Ag9Cu3Sn4 (space group #6), biaxially strained by -1.5% in the (010) plane by DFT-r2SCAN → lattice constant a 5.941 Å, unit cell dimension b 4.723 Å, cell length c 9.941 Å, mass density 9.742 g cm⁻³, mean nearest-neighbour distance 2.808 Å, shortest Ag–X distance (X in the first shell) 2.734 Å
Nb3Mo7 (space group C2/m) by DFT-r2SCAN → lattice constant a 13.53 Å, unit cell dimension b 4.510 Å, cell length c 5.551 Å, mass density 9.693 g cm⁻³, mean nearest-neighbour distance 2.749 Å, β (conventional cell) 105.9 degrees
Zr2Hf2S7Se (space group #8), at a pressure of 8 GPa by DFT-HSE06 → lattice constant a 12.16 Å, unit cell dimension b 7.092 Å, cell length c 7.013 Å, mass density 5.643 g cm⁻³, mean nearest-neighbour distance 2.509 Å, shortest Hf–X distance (X in the first shell) 2.492 Å
Cs2GeCl5Br (space group I4mm), -1.5% uniaxial strain along [001] by DFT-HSE06 → lattice constant a 7.555 Å, cell length c 10.32 Å, mass density 3.358 g cm⁻³, mean nearest-neighbour distance 2.640 Å, shortest Cl–X distance (X in the first shell) 2.291 Å, d_max from Cl to its first coordination shell 2.309 Å